DFT results

the ordered Rb0.8K0.2F(001) surface (space group I4/m) (thickness t = 11.1 Å) was studied in HSE06, where its ionisation energy equals 7.1 eV. Within HSE06, the (010) surface of ScPb2BiO6 (space group P21/c) (8.8 Å film) is found to have an ionisation energy of 6.5 eV. Within HISS, the CdZnSSe(100) surface (space group Pmn2_1) (thickness t = 4.0 Å) is found to have an ionisation energy of 7.1 eV. The (101) face of Ag2HgI4 (silver mercuric iodide) (space group I-42m) (thickness t = 5.7 Å) was studied in HSE06, where its ionisation energy equals 6.6 eV. Within PBEsol+D3, the Ag2CdSiS2Se2(110) surface (space group Fmm2) (thickness t = 14.1 Å) is found to have an ionisation energy of 5.8 eV. the Cs2HfCl4Br2(100) surface (space group C2/m) (thickness t = 12.7 Å) was studied in r2SCAN, where its ionisation energy equals 6.3 eV. Within PBEsol, the KCdBiCl6(11-20) surface (space group P312) (thickness t = 3.5 Å) is found to have an ionisation energy of 7.0 eV. the RbBeCl3(010) surface (space group Cmc2_1) (thickness t = 13.7 Å) was studied in LDA, where its ionisation energy equals 6.7 eV. Within r2SCAN, the ordered Mg0.25Zn0.75O(100) surface (space group I4/mmm) (thickness t = 8.5 Å) is found to have an ionisation energy of 4.9 eV. the Ga4AlAs4Sb(11-20) surface (space group R3m) (thickness t = 4.1 Å) was studied in HSE06, where its ionisation energy equals 5.6 eV. Within r2SCAN, the (001) surface of Ba2CuP2O8 (space group C2/m) (19.8 Å film) (remark: not the ground state) is found to have an ionisation energy of 5.5 eV. Within r2SCAN, the (100) surface of Zn3STe2 (space group Imm2) (12.4 Å film) is found to have an ionisation energy of 5.7 eV.